Simulation summary

When PbNb3S6 [P63/mcm] (at the r2SCAN equilibrium geometry) is calculated with r2SCAN with spin–orbit coupling, the ρλ along the a axis at constant λ is 26.6 ×10⁻¹⁶ Ω m², the ρ₀λ product along c (constant mean free path approximation) is 706 ×10⁻¹⁶ Ω m² and the product of bulk resistivity and electron mean free path ρ0λ (constant λ, conductivity averaged over directions) is 39.2 ×10⁻¹⁶ Ω m².
When cation-anion co-doped ZrO2 (La on 3.12% of metal sites, F on 1.56% of anion sites) in the antipolar orthorhombic Pbca phase (σ = 0, single SQS configuration, Zr31LaO63F) is calculated with PBEsol (remark: not checked against measurements), the total energy difference with respect to the polar Pca2_1 polymorph is -10.9 meV per formula unit.
We ran transition-state theory on optB88-vdW//r2SCAN+rVV10 on tetrakis(dimethylamido)hafnium adsorbed on hydroxylated (0001) face of hexagonal wurtzite ZnO with OH in bridging positions at 5.6 groups per nm² (simulation cell cross-section 1.08 nm²) (remark: not checked against measurements; includes a rearrangement of the surface; the polar slab has an unscreened field) and found that its Arrhenius activation energy Ea,des for desorption of the intact molecule, T = 250 °C is 3.16 eV, its log10[k_des,mol (s⁻¹)] at 150 °C is -13.9, its log10[k_des,mol (s⁻¹)] at 250 °C is -6.6, its log10[k_des,mol (s⁻¹)] at 350 °C is -1.8 and its log10[k_des,mol (s⁻¹)] at 450 °C is 1.7.
When the gas-phase silylation MoH2Cp2 + Si2H6 → MoH(SiH3)Cp2 + SiH4 is calculated with transition-state theory with Eckart tunneling on PBE0-D3(BJ)//ωB97X-D3(BJ) (remark: not checked against measurements; a lower saddle may exist), the common logarithm of the high-pressure limiting rate coefficient in cm³ molecule⁻¹ s⁻¹ at 100 °C is -36.4, the common logarithm of the high-pressure limiting rate coefficient in cm³ molecule⁻¹ s⁻¹ at 200 °C is -31.8, the common logarithm of the high-pressure limiting rate coefficient in cm³ molecule⁻¹ s⁻¹ at 300 °C is -28.7 and the common logarithm of the high-pressure limiting rate coefficient in cm³ molecule⁻¹ s⁻¹ at 400 °C is -26.5.
We ran r2SCAN on a free-standing (0001) slab, 2.99 nm thick, of Ru [P63/mmc] (14 monolayers) and found that its separation of atomic planes 1 and 2 from the top after relaxation is 2.047 angstrom, its separation of atomic planes 2 and 3 from the top after relaxation is 2.137 angstrom and its separation of atomic planes 3 and 4 from the top after relaxation is 2.142 angstrom.
When the etch step (*O)2Si(OH)2 + H2O(g) + NH3(g) → (*O)Si(OH)3 + *OH + NH3(g) (H2O breaking the Si-O back bond, with NH3 as the proton's relay; once the site has reacted with 1 H2O) on SiO2(101) surface in the α-cristobalite phase with a silanol number of 4.9 OH/nm² (single silanols) (supercell cross-section 1.63 nm²) is calculated with HSE06-D3(BJ)//r2SCAN+rVV10 with a ωB97M-V cluster correction (remark: not checked against measurements; a better way to the gas may need less), the desorption energy of the gas-phase product is 0.68 eV.
We ran HSE06 on Ag on Al's site in InAl7N8 [Cm] (an ordered alloy, on the 2a site with 4 N neighbours at a mean 1.91 Å) (remark: less sure for a partly filled d or f shell; the host's gap may be too narrow) and found that its (-/2-) charge transition level above the VBM is 2.26 eV and its (-/2-) charge transition level below the CBM is 2.29 eV.
When the reaction MoO2Cl* + H2 → MoHO2* + HCl on hydroxylated monoclinic ZrO2(-111), with 4.5 bridging OH per nm², carrying the product of O-H* + MoO2Cl2 → O-MoO2Cl* + HCl (simulation cell cross-section 1.33 nm²) is calculated with optB88-vdW//r2SCAN+rVV10 (remark: not checked against measurements; the precursor's own reaction is doubtful), the energy barrier with respect to the adsorbed state is 1.80 eV, the ΔE‡ relative to the separated reactants is 1.62 eV, the E(adsorbed products) − E(separated reactants) is 1.42 eV, the overall energy change of reaction from isolated reactants to isolated products is 1.64 eV and the by-product desorption energy is 0.21 eV.